r²SCAN+U shifted to the HSE06 gap predicts that ZnFe3O(PO4)3 in P21/m has a n∞ of 1.85, an optical dielectric constant of 3.41, a 589 nm refractive index of 1.90, a long-wavelength refractive-index anisotropy of 0.064, a birefringence at 589 nm of 0.075 and an Abbe number of 20.
r²SCAN+rVV10 gives C2H6N4O4PRb in Fdd2 a bulk/shear modulus ratio of 2.05, a longitudinal sound velocity of 4.59 km/s, a transverse wave speed cT of 2.50 km/s, a mean sound velocity vm of 2.78 km/s, a Debye temperature (ΘD) of 382 K and a minimum lattice thermal conductivity of 1.1 W/(m·K).